TiAl3N4(100) in I4/mmm (4.1 Å thin film) was studied in HSE03, where its calculated band-gap energy equals 0.0 eV.